First-principles data

crystal, space group, case, method, remark, result, experiment
HgGeSe, Pmn21, "(100) surface, 7.8 Å film", PBEsol, -, electron affinity 4.2 eV, -
K2Cu3Se4O12, P-1, "phosphorus replacing oxygen (PO) (site 5 of 6), site fraction 1/24", PBEsol, "doubtful: the moment doesn't fit the electron count, so bands are partly filled on this k-mesh", net spin magnetic moment per cell 4.297 μB; largest atomic spin magnetic moment 0.554 μB, -
Ti2Ge, I4/mmm, -, PBEsol, -, ΔEf -0.7 eV atom⁻¹, -
Zn2Sn2PAs3, C2, "S substituting for P, 1 in 4", r2SCAN, -, length of lattice vector a 13.09 angstrom; lattice constant b 5.833 angstrom; lattice constant c 5.831 angstrom; average bond length at the dopant site (4 nearest neighbors) 2.541 angstrom; atomic volume change ΔΩ/Ω0 1.008 %, -
TiIr, Cmcm, "(010) surface, 8.2 Å film", PBEsol, -, calculated electronic band gap 0.0 eV, "bulk TiIr (phase not stated): band gap 0 eV (a metal, no gap)"
La4AgZn3, P4/mmm, "palladium replacing silver (PdAg), site fraction 1/4", r2SCAN, -, substitution energy -1.0 eV, -
wurtzite aluminium arsenide, -, "(11-20) slab, film thickness 10.0 Å", PBEsol, -, calculated minimum direct band gap 1.667 eV, "bulk AlAs (F-43m): smallest direct gap 3.1 eV (0 K, at zone centre)"
Ca5InGa2, Fmmm, "neutral antisite calcium on the gallium sublattice (CaGa), relative to the pure elements, supercell of 32 atoms", r2SCAN, -, defect formation energy 2.1 eV, -
InGa3Al4As8, Pm, "neutral arsenic vacancy (VAs) (site 6 of 8), relative to the pure elements, supercell of 64 atoms", LDA, doubtful: it includes the strain energy of another functional's geometry, defect formation energy 4.2 eV, -
Hf4Zr3C7, Cm, -, r2SCAN, -, length of lattice vector a 5.722 angstrom; lattice constant b 3.303 angstrom; lattice constant c 18.97 angstrom, -
La2CoGe2, C2/m, "neutral lanthanum vacancy (VLa) (11-fold site), relative to the pure elements, supercell of 30 atoms", HSE06, doubtful: it includes the strain energy of another functional's geometry, defect formation energy 4.8 eV, -
BaIn2Te4, P4/nbm, "(101) slab, film thickness 13.6 Å", r2SCAN+D3(BJ)-ATM, -, electron affinity 4.1 eV, -
LaCu2P2, I4/mmm, -, PET-MAD-S 1.6 (machine-learned potential), -, lowest ω_opt(Γ) (< 0 if imaginary) 93.54 1/cm, -
Zr4C3P, R-3m, -, r2SCAN, -, DOS near EF (about ±0.4 eV) 0.162 states/eV per atom, -
BaSrCrO4, P2_1/m, "(100) slab, film thickness 11.1 Å", PBEsol, -, largest atomic spin magnetic moment 1.480 μB, -
Rb2KAs, P63/mmc, "Si substituting for As, 1 in 8", r2SCAN, -, length of lattice vector a 5.910 angstrom; lattice constant c 10.91 angstrom; average bond length at the dopant site (11 nearest neighbors) 3.747 angstrom; atomic volume change ΔΩ/Ω0 1.447 %, -
Zn4In4GaGe3, P1, -, PBEsol, -, calculated electronic band gap 0.0 eV, -
Bi3Sb2Te2, C2/m, "(100) slab, film thickness 14.4 Å", r2SCAN, -, surface energy σ 0.2 J m-2, -
Ti5ZnGa2, I4/mmm, -, HISS, -, calculated electronic band gap 0.0 eV, -
RhCu, P4/nmm, "neutral antisite copper on the rhodium sublattice (CuRh), supercell size: 32 atoms, chemical potential limit: Rh-rich", rev-vdW-DF2, doubtful: it includes the strain energy of another functional's geometry, defect formation energy 0.0 eV, -
willemite-II Si3N4, I-43d, "neutral Si vacancy, 28-atom cell, N-rich", r2SCAN+D3(BJ), doubtful: it includes the strain energy of another functional's geometry, defect formation energy 7.9 eV, -
bixbyite lanthanum(III) oxide, -, "potassium replacing lanthanum (KLa) (site 1 of 2), site fraction 1/16", mBEEF, doubtful: it includes the strain energy of another functional's geometry, substitution energy 9.0 eV, -
Au4Bi4O4Se3S, Imm2, -, r2SCAN, -, mixing energy relative to AuBiOS and AuBiOSe in the Cmme structure 1.949 meV per atom, -
Mg2ZrIr3, Cmmm, -, BEEF-vdW, -, ΔEf -0.7 eV atom⁻¹, -